{"compound": "Ru substituting for Co at the coincidence interface of Si-terminated CoSi2(111) with β-Si3N4(0001)", "system": "one solute atom per 0.49 nm², matched at 4:1 surface cells, rotated by 0°, Si3N4 strained by -1.2% and -1.2%", "method": "RPBE", "remark": "the same calculation in r2SCAN missed its lab check; an idealized interface, with no sites tried inside the Si3N4; the fracture surfaces are metastable", "Rice-Wang change in the work of separation per solute atom (negative if embrittling) (solute on the CoSi2 fracture surface) [eV]": 0.50}
{"compound": "N at the fcc Cu Σ9 (221)[1-10] symmetric tilt GB", "system": "one solute atom per 0.77 nm²", "method": "DFT-r2SCAN", "remark": "only its sign was checked against measurements", "Rice-Wang change in the work of separation per solute atom (negative if embrittling) (solute at its most stable site on either fracture surface) [eV]": -0.37, "change in the work of separation per area (solute at its most stable site on either fracture surface) [J/m²]": -0.08}
{"compound": "interstitial N at the coincidence interface of tetragonal WSi2(110) with Ta-terminated WC-type TaN(0001)", "system": "one solute atom per 0.71 nm², matched at 4:9 surface cells, rotated by 0.2°, TaN strained by 3.1% and 2.3%", "method": "RPBE", "remark": "the same calculation in r2SCAN missed its lab check; an idealized interface, with no sites tried inside the TaN; the conductor would break within itself first", "Rice-Wang change in the work of separation per solute atom (negative if embrittling) (solute on the TaN fracture surface) [eV]": -1.79}
{"compound": "boron atom occupying an interstitial hole at the (011) twin grain boundary in MnP-type NiSi", "system": "one solute atom per 0.66 nm²", "method": "DFT-PBEsol", "remark": "not checked against measurements", "Rice-Wang change in the work of separation per solute atom (negative if embrittling) (solute at its most stable site on either fracture surface) [eV]": -0.98}